{"compound": "Rb2Tl2Te3", "space_group": "C2/m", "method": "r²SCAN+rVV10", "D(EF) [per eV per atom]": 0.020}